Simulation summary

Calculations on H2CdF4 (C2/m) with rev-vdW-DF2 yield a mean distance from the Cd site to its 2 nearest neighbours of 2.349 Å. Calculations on CdBi2S4 (C2/m) with r²SCAN yield a mean distance from the Cd site to its 2 nearest neighbours of 2.616 Å.